First-principles data

Task: estimate the HSE06 hybrid DFT result for S on P's site next to interstitial H in zinc-blende GaP in F-43m (in its lowest form at each charge) (remark: the pair may not be bound; not checked against measurements).
Answer: lowest principal value of the force dipole tensor at defect charge q = +2, Fermi level at the top of the valence band (positive when it dilates the crystal) 6.2 eV, intermediate principal value of the elastic dipole tensor (positive = expansive) for charge state +2, Fermi level at the VBM 6.9 eV and most positive principal value of the elastic dipole tensor for charge state +2, Fermi level pinned at the VBM (positive for an expansive defect) 11.5 eV